Task: estimate the r²SCAN result for AgPd2F6 in P42/mnm, tetragonal.
Answer: electron effective mass in the ab plane 1.2 m₀ and effective electron mass in the c direction 5.4 m₀

Task: estimate the r²SCAN result for SrMnZrN3 in P21/m, monoclinic.
Answer: pressure derivative of the band gap -62.0 meV/GPa, computed dE_g/d ln V 4.06 eV, computed direct band gap deformation potential ∂Eg,dir/∂ln V 0.64 eV, log-log slope of magnetic moment versus volume 0.81 and B 65.4 GPa

Task: estimate the HSE result for C4H4N6O4 in P21/c.
Answer: computed direct band gap 2.63 eV and computed energy gap including spin-orbit interaction 2.58 eV

Task: estimate the r²SCAN result for K2BeF4 in Pnma, orthorhombic.
Answer: average Bader charge of K 0.90 e, average Bader charge of Be 1.78 e and average Bader charge of F -0.89 e

Task: estimate the r2SCAN+U shifted to the HSE06 gap result for NaPb2MnF11 in C2/m, monoclinic.
Answer: refractive index along the c axis at 589 nm 1.94, refractive index along the b axis at 589 nm 1.97 and refractive index at 589 nm normal to the bc plane 2.52

Q: What does r²SCAN give for SrGa2Al3 in C2/m, monoclinic?
A: The Sr-4d N(EF) per eV per Sr atom is 0.35, the Ga-4s N(EF) per eV per Ga atom is 0.055, the Ga-4p N(EF) per eV per Ga atom is 0.30 and the Al-3p N(EF) per eV per Al atom is 0.22.

Task: estimate the r²SCAN result for Sr6Rh2Pd in P-31m.
Answer: Fermi-level density of states 0.45 per eV per atom

Task: estimate the r²SCAN result for the 121Sb Mössbauer parameters of Sc3CSbN in P-3m1, trigonal.
Answer: Sb Mössbauer shift δ (w.r.t. InSb) -1.02 mm/s, Sb quadrupole coupling constant 16.12 mm/s, EFG Vzz (Sb) -36.8 ×10²¹ V/m² and η of the EFG at Sb 0.00

Task: estimate the r²SCAN result for YFe3Si2 in P63/mmc, hexagonal.
Answer: EFG Vzz (Y) -3.07 ×10²¹ V/m², η of the EFG at Y 0.00, EFG Vzz (Si) 0.60 ×10²¹ V/m² and η of the EFG at Si 0.00

Q: What does r²SCAN give for CaTi2N3 in Immm?
A: The reflectance at 450 nm is 27 %, the reflectance at 550 nm is 26 %, the reflectance at 633 nm is 26 % and the reflectance at 650 nm is 26 %.

Task: estimate the r²SCAN result for Ni8GaGe2 in C2/m, monoclinic.
Answer: ΔHf -0.2 eV per atom

Q: What does r2SCAN+rVV10 give for Rb2LiSbS4 in Fddd?
A: The hole effective mass along a is 1.1 m₀, the mh* along c is 1.5 m₀ and the mh* along b is 5.3 m₀.

Task: estimate the r2SCAN+rVV10 result for C14H24N6Rb2 in P-1, triclinic.
Answer: electron effective mass me* at 5° from c 4.1 m₀, effective mass of electrons at an angle of 8° to the crystallographic a axis 26 m₀ and electron effective mass at 7° from the normal to the ac plane 45 m₀

Task: estimate the r2SCAN+rVV10 result for C17H17ClN2O2 in Pc, monoclinic.
Answer: atomic volume 9 Å³/atom

Task: estimate the r²SCAN result for La6PtGa2 in P-62m, hexagonal.
Answer: 5d orbital population per La atom (occupied states) 2.2, DOS-weighted average of E − EF over occupied La 5d states -1.45 eV, 4f orbital population per La atom (occupied states) 0.1, DOS-weighted average of E − EF over occupied La 4f states -1.15 eV, 5d orbital population per Pt atom (occupied states) 8.8 and DOS-weighted average of E − EF over occupied Pt 5d states -3.49 eV

Task: estimate the r2SCAN+rVV10 result for UO2F2 in R-3m, rhombohedral.
Answer: average Bader charge of U 3.19 e, average Bader charge of O -0.85 e and average Bader charge of F -0.74 e

Task: estimate the r2SCAN shifted to the HSE06 gap result for ScAuGe in F-43m, cubic.
Answer: coefficient of direct absorption for 589 nm light 39 per μm and ideal solar cell efficiency for a 0.5 μm thick absorber with direct absorption only 7.7 %

Task: estimate the r²SCAN result for La2MnPd4As3 in P-4m2, tetragonal.
Answer: shortest Pd–As bond length 2.47 Å, shortest Mn–Pd bond length 2.56 Å and shortest La–As bond length 3.23 Å

Task: estimate the r2SCAN+rVV10 result for Pr4As3 in I-43d, cubic.
Answer: imaginary part of the interband dielectric function at 0.5 eV 61, imaginary part of the interband dielectric function at 0.75 eV 15, imaginary part of the interband dielectric function at 1 eV 11, imaginary part of the interband dielectric function at 1.25 eV 16, imaginary part of the interband dielectric function at 1.5 eV 15 and imaginary part of the interband dielectric function at 2 eV 10

Task: estimate the r²SCAN result for Cu2C5NH4SBr in Pc, monoclinic.
Answer: average volume of nitrogen atoms by Bader partitioning 13.6 Å3, average volume of hydrogen atoms by Bader partitioning 6.6 Å3, average volume of copper atoms by Bader partitioning 15.7 Å3, average volume of carbon atoms by Bader partitioning 10.8 Å3, average volume of sulfur atoms by Bader partitioning 20.9 Å3 and average volume of bromine atoms by Bader partitioning 33.7 Å3

Q: What does r²SCAN give for Sc5Si2As in I4/mcm, tetragonal?
A: The ρλ product along the least favorable axis is 36.9 ×10⁻¹⁶ Ω m² and the charge-current spin polarization Pj is 4 %.

Task: estimate the r²SCAN result for SrHf(PO4)2 in C2/c, monoclinic.
Answer: Eg (r2SCAN, no SOC) 5.70 eV

Task: estimate the r²SCAN result for Sn in Fm-3m.
Answer: plasma frequency 11.27 eV, Fermi velocity vF (rms) 16.2 ×10⁵ m/s and interconnect figure of merit ρλ 6.40 ×10⁻¹⁶ Ω m²

Q: What does r²SCAN give for Ti6NiGe2 in P-62m?
A: The average volume of titanium atoms by Bader partitioning is 12.3 Å3, the average volume of nickel atoms by Bader partitioning is 20.8 Å3 and the average volume of germanium atoms by Bader partitioning is 23.7 Å3.

Q: What does r²SCAN give for Ca6Cu2Au in Immm?
A: The ρλ product along the least favorable axis is 27.4 ×10⁻¹⁶ Ω m².

Q: What does r²SCAN give for YSc5Pt6 in Cmmm?
A: The reflectance at 450 nm is 21 %, the reflectance at 550 nm is 55 %, the reflectance at 633 nm is 59 % and the reflectance at 650 nm is 61 %.

Q: What does r²SCAN give for CaLaNi2Pt6B2 in Cmmm, orthorhombic?
A: The plasma frequency is 2.78 eV, the Fermi velocity vF (rms) is 3.34 ×10⁵ m/s, the interconnect figure of merit ρλ is 24.4 ×10⁻¹⁶ Ω m², the minimum plasma frequency is 2.53 eV, the largest principal value of ωp is 2.98 eV and the ρλ product along the best axis is 22.2 ×10⁻¹⁶ Ω m².

Q: What does r²SCAN give for Y8C3As2 in C2/m, monoclinic?
A: The EFG Vzz (As) is -6.71 ×10²¹ V/m², the η of the EFG at As is 0.42, the As quadrupolar coupling constant CQ (absolute value) is 50.4 MHz and the As NQR frequency ν_NQR (highest line) is 26.0 MHz.

Task: estimate the r²SCAN result for PbCuScSeS2 in Cmcm, orthorhombic.
Answer: ΔHf -1.2 eV per atom

Q: What does r²SCAN give for Cr2Pd9Cu in P4/mmm, tetragonal?
A: The shear modulus is 56.3 GPa, the Young modulus is 152 GPa, the Poisson's ratio is 0.35, the ρ_calc is 10.7 g/cc, the B is 171 GPa and the Ranganathan–Ostoja-Starzewski anisotropy index is 1.1.

Task: estimate the r²SCAN result for the 119Sn Mössbauer parameters of La2PdAu3Sn4 in P-4m2, tetragonal.
Answer: average isomer shift relative to CaSnO3 or SnO2 1.88 mm/s

Task: estimate the r²SCAN result for Ti2MoSn in P4/mmm, tetragonal.
Answer: EFG Vzz (Ti) -1.25 ×10²¹ V/m², η of the EFG at Ti 0.00, Ti quadrupolar coupling constant CQ (absolute value) 7.48 MHz, Ti NQR frequency ν_NQR (highest line) 1.60 MHz, EFG Vzz (Mo) 9.63 ×10²¹ V/m² and η of the EFG at Mo 0.00